Calculated properties

Crystal; Case; Theory; Remark; Result
bixbyite In2O3; gallium at the indium position adjacent to nitrogen at the oxygen position, Q = +3, S = 1, In site, CN 6, avg. d(In–O) = 2.19 Å, ~C1; DD-PBE0 on HSE06 geometries; "such values missed their lab check; the ground state is unsure; not corrected for spin contamination"; "axial ZFS DSS from the spin-spin interaction alone 32655 MHz; magnitude of the zero-field splitting parameter E (spin-spin contribution only) 189 MHz"
substitutional Ir replacing one N atom at a depth of 4.3 Å beneath the TiN(100) surface; -; rev-vdW-DF2; -; "signed vertical distance of Ir above the clean slab's top atoms -4.16 Å; off-site displacement of Ir 0.14 Å; shortest d(Ir–Ti) 2.31 Å; Bader charge of the iridium atom -1.30 e; maximal displacement magnitude among host atoms 0.42 Å"
gas-phase dissociative electron attachment e⁻ + YCl2(NEt2) → YCl(NEt2)⁻ (rearranged) + Cl; -; CCSD(T)//ωB97X-D3(BJ); not checked against measurements; thermochemical reaction threshold ΔE(0 K) 4.20 eV
zinc-blende GaP; magnesium at the gallium position adjacent to a phosphorus vacancy defect, charge -3, spin 1/2, about Cs symmetry, nucleus: P with 4 Ga at 2.36 to 2.38 Å, 6.27 Å from the atom with the most spin, mean of 2 alike; r²SCAN on HSE06 geometries; -; atomic spin population (Voronoi partitioning) 0.021 electrons